## hydrogen transfer to the surface (Si2H6* → SiH3SiH2* + H*) on Si-terminated CoSi2(111) with an initial Si adatom density of 16.1 nm⁻², surface cell area 1.12 nm²
optB88-vdW//rev-vdW-DF2 results
remark: not checked against measurements
reaction energy E_rxn, non-interacting separate adsorbates: -0.93 eV

## a-InGaZnO (In:Ga:Zn = 2:3:1), Zn atom (bonded to 4 O; 3.04 Å from the defect) at interstitial H (charge -1; as H on metal; nearest metals Ga at 1.6 Å, In at 2.2 Å, Ga at 3.0 Å, Zn at 3.0 Å and Ga at 3.3 Å)
HSE06 on r2SCAN geometries results
remark: such values missed their lab check; a learned potential made the glass; usually not the lowest form at this charge; includes a lasting rearrangement of the glass
⁶⁷Zn C_Q: 23.1 MHz

## hydroxylated (101) face of α-cristobalite SiO2 with 4.9 OH nm⁻² present as single silanols, band of the O-H stretch of OH bonded to Hf (the 3rd highest in wavenumber of 3 such; one mode per cell) at the reacting site before the step Hf-O-H* + HfCl4 → Hf-O-HfCl3* + HCl (earlier: HfCl4 binds at O-H and loses Cl as HCl, then H2O replaces the grafted group's Cl with OH, releasing HCl (three times)), cell area 1.6 nm²
GGA-PBEsol results
bond length averaged over the stretching bonds: 0.973 Å

## V_O near the a-Al2O3/a-In3GaZn2O8 interface, 2.6 Å into the amorphous In3GaZn2O8 from interface 1, total charge +1, reaction: H in the O vacancy → the vacancy + H on a nearby anion
r2SCAN + harmonic transition-state theory results
remark: one path at one site in one model; an end point may not be fully relaxed; may include a change elsewhere in the stack; more than one step, with one saddle converged; only H's modes are counted; no tunnelling; not checked against measurements
forward kinetic isotope effect, kH/kD, at 125 °C: 1.7
forward kinetic isotope effect, kH/kD, at 400 °C: 1.5

## an extra Al atom in hydrogenated amorphous silicon carbonitride (SiCN:H) with 21% H, charge +1, mean over cells' lowest sites
r²SCAN results
remark: the glass is a bond-switching model; the guest binds to a flaw of the glass in some cells
Al Bader charge: 2.45 e
net spin moment: 0 μ_B

## a bilayer of α-In2Se3 (fourfold side up) on α-In2Se3 (fourfold side down) in AbBcA AcBbA stacking, under a vertical pressure of 8 GPa, sites lettered from the bottom, anions in capitals
LDA results
remark: not checked against measurements; rough, as the gap is nearly or fully closed; a layer's own planes slip at some shifts, so it may keep its form only by symmetry; the stacking is a saddle in r2SCAN+rVV10 once the layers' own planes may shear
energy (enthalpy) relative to AbBcA BaCcB stacking: 682.32 meV per unit cell
vertical distance between the nearest atomic planes of adjacent layers: 3.079 Å

## otherwise H-covered Si(001)-2×1, with one Sn atom in the nearest like top site that isn't bonded to the site, reaction Cl* + H* → HCl(g) (recombinative desorption) at the two atoms of one dimer (Si-Cl and Si-H), 2.36 nm² cell
rev-vdW-DF2//r2SCAN+rVV10 results
remark: not checked against measurements
reaction energy ΔEr to the isolated products: 2.81 eV

## elementary step RuF* → Ru* + F* on Ru(0001) in the presence of 3.9 preadsorbed C* per nm², surface cell area 1.02 nm²
r2SCAN+rVV10//rev-vdW-DF2 results
remark: the same calculation in rev-vdW-DF2 missed its lab check on clean surfaces' barriers; the search may have missed a lower arrangement of the layer
activation energy from the adsorbed reactant: 1.09 eV
reverse barrier referenced to the products adsorbed separately: 0.14 eV
transition-state energy relative to that on the clean surface, both referenced to the gas phase: 0.27 eV

## gas-phase dissociative electron attachment e⁻ + SiMe2(NH2) → SiMe2⁻ + NH2
CCSD(T)//ωB97X-D3(BJ) results
remark: not checked against measurements
thermochemical threshold at 0 K: 2.95 eV

## bare Cu(111), surface Cu atom (bonded to H and 9 Cu; level with the adsorbate-free surface's top heavy atom; one of 3 alike) beside reacted SiH3(NiPr2) (split into C6H16NSi (on Cu) and H (on Cu)), coverage 1.14 per nm²
r2SCAN+rVV10 results
remark: other products may be lower
bonded Cu–H distance: 1.76 Å
shortest Cu–Cu bond length: 2.50 Å
largest bond length d(Cu–Cu): 2.54 Å

## clean (110) surface of RuAl, Cl atom (bonded to W) of intact adsorbed WCl5, surface coverage 1.00 nm⁻²
r2SCAN on r2SCAN+rVV10 geometries results
remark: at best metastable, as a reacted form is lower; a charge-transfer final state, so the main line may lie higher; may include a change of magnetic state
Bader charge of Cl with the core hole (hole charge included): 0.03 e
adsorbate's uptake of Bader electrons in response to core ionisation (overstates the charge transfer): 0.94

## one Ni atom on free-standing graphene with a six-atom hole (one ring) whose 6 rim atoms each carry one F, where it lands, in a periodic sheet of 72 atoms
r2SCAN+rVV10 results
E_vac − EF on the atom's side: 3.80 eV

## Mo(NH2)(OH)_ads → Mo(NH2)_ads + OH_ads on Mo2N(001) (β phase, Mo/N surface termination)
rev-vdW-DF2 results
remark: the program warned about an electronic state
r(Mo···O) of the scissile bond in the transition structure: 2.52 Å
absolute value of the transition-state imaginary frequency, frozen slab: 174 cm^-1
net adsorbate charge at the transition state from Bader analysis: -0.54 e
E_ZPE(TS) − E_ZPE(IS): -0.02 eV

## [Si(C2H3O2)2(OH)3]⁻ anion in water, trigonal bipyramidal, singlet, ligand bound by 2 carboxyl O; ligand, in any protonation state: acetate
ωB97M-V/SMD//B3LYP-D4 with no outer waters results
highest occupied MO energy: -10.194 eV
LUMO level (possibly a diffuse orbital): 0.820 eV
continuum solvation free energy ΔG_solv: -251.9 kJ mol⁻¹
dipole moment relative to the centre of mass: 3.63 D

## clean (110) surface of NiAl, Ni atom (in C3NiO3; bonded to 3 C, and to 2 Ni and Al of the surface) of reacted Ni(CO)4 (split into C3NiO3 (on Al and Ni) and CO (on Ni)), surface coverage 1.08 nm⁻²
RPBE ΔSCF on r2SCAN+rVV10 geometries results
remark: not checked against measurements; other products may be lower; less sure for a transition metal in a compound
EB(Ni 2p3/2) + Φ(adsorbate-free surface) − EB(Ni 2p3/2 of Ni bonded to 4 C in gas-phase Ni(CO)4): -3.27 eV

## reaction O2* → 2 O* on Sc/Si-terminated ScSi(010) (axes c < a < b)
harmonic transition-state theory on RPBE//rev-vdW-DF2 results
remark: the program warned about an electronic state; it probably has a faster way to split
200 °C forward rate constant, log10(k/s⁻¹): 9.3
300 °C forward rate constant, log10(k/s⁻¹): 10.0
400 °C forward rate constant, log10(k/s⁻¹): 10.4
log10 of the backward rate constant in site⁻¹ s⁻¹ at 300 °C and unit coverages: -24.0
reactive sticking coefficient at 300 °C (log10): 0.0